DFT results

PBE gives MgCdZn3O5 (space group R3m) (+3% biaxial strain in the (10-10) plane, other dimensions held) a mean nearest-neighbour distance of 2.052 angstrom, a minimum first-shell coordination distance d_min of Cd of 2.213 angstrom and a longest Cd–X distance (X = first-shell neighbor) of 2.293 angstrom.